Simulation summary

Compound  System  Functional  Remark  Adsorption energy of the reactant before it reacts (negative values mean binding) [eV]
α-cristobalite SiO2(101) surface with a single-silanol density of 4.9 nm⁻²  reaction O-GaEt2* + O3 → O-GaEt(CH2CH2-OOOH)* (oxidant's insertion; following O-H* + GaEt3 → O-GaEt2* + C2H6; the grafted Ga is bonded to one O and one OH of the surface), 1.63 nm² cell  HSE06-D3(BJ)//r2SCAN+rVV10  not checked against measurements; an electron probably moves on adsorption; the surface has already gained unpaired spins  -0.89